Simulation summary

Q: What does r2SCAN+rVV10 give for the band of the rock of GeH3 bonded to Ge (2 modes per cell) at the reacting site after the step GeH4(g) + Cl* → GeH3* + HCl(g) (at a surface Ge atom next to Si) on Si(001)-(2×1) surface covered with adsorbed chlorine (2.4 nm² surface cell) (remark: the product may have lower forms)?
A: The harmonic wavenumber (intensity-weighted mean) is 475 cm-1 and the harmonic wavenumber with D in place of H is 345 cm-1.

Q: What does r2SCAN+rVV10 give for a gain peak (mostly the antisymmetric C-H stretch of CH3 bonded to O; the lower in wavenumber of 2 such) in the infrared difference spectrum (after less before, reacting groups only, field normal to the surface, 20 cm-1 line width) of the step O-H* + SiPh(OMe)3 → O-SiPh(OMe)2* + MeOH on amorphous SiO2 surface carrying 4.1 × 10¹⁴ OH/cm² (1.5 nm² surface cell) (remark: such values missed their lab check in r2SCAN+rVV10; one small patch, and a learned potential made the glass; the product may have lower forms)?
A: The harmonic wavenumber is 3063 cm-1.

Task: estimate the DFT-HSE06 result for N on Ge's site next to interstitial H in diamond-cubic Ge (space group Fd-3m) (at the measured lattice, charge 0, C3v symmetry, local vibrational mode: the 2nd highest of 4, a bend or wag of H across its bond to N, 2-fold degenerate).
Answer: harmonic wavenumber (64-site cell, one k-point) 1099 cm-1

Q: What does DFT-r2SCAN give for a silicon-on-zirconium substitution (SiZr) in monoclinic ZrO2 (space group P2_1/c) (charge 0, C1 symmetry, local vibrational mode: the 3rd highest of 3) (remark: its lab check passed, but had no case like this; the structure may be metastable in r2SCAN; may lie within the host's longitudinal optical band)?
A: The harmonic wavenumber is 835 cm-1 and the harmonic wavenumber (³⁰Si in place of ²⁸Si at the defect's Si) is 825 cm-1.

Q: What does DFT-PBEsol give for the band of the O-H stretch of OH bonded to two Hf (one mode per cell) at the reacting site after the step O-H* + HfCl4 → O-HfCl3* + HCl on hydroxylated monoclinic HfO2(-111), with 2.3 terminal OH and 2.3 bridging OH per nm² (1.3 nm² cell) (remark: such values missed their lab check in r2SCAN+rVV10; the product may have lower forms)?
A: The harmonic wavenumber is 3657 cm-1.

Q: What does RPBE at r2SCAN's lattice give for the silicon self-interstitial (Si_i) in zinc blende Si0.5Ge0.5 (an ordered alloy, charge 0, C1 symmetry, local vibrational mode: the highest of 4)?
A: The harmonic wavenumber (64-site cell, one k-point) is 484 cm-1.

Task: estimate the RPBE at r2SCAN's lattice result for the hydrogen–oxygen complex (H_i–O_C) in 4H-SiC (4H polytype, charge +1, C1 symmetry, local vibrational mode: the 2nd highest of 4, a bend or wag of H across its bonds to Si and Si) (remark: the structure may be metastable in r2SCAN).
Answer: harmonic wavenumber 1108 cm-1

Task: estimate the rev-vdW-DF2 result for the band of the symmetric Si-C stretch of CH3 bonded to Si (one mode per cell) at the reacting site after the step O-H* + SiMe3(NMe2) → O-SiMe3* + HNMe2 on hydroxylated bixbyite In2O3(111) surface with 3.4 bridging OH/nm² (1.8 nm² surface cell) (remark: such values missed their lab check in r2SCAN+rVV10; the product may have lower forms).
Answer: harmonic wavenumber 594 cm-1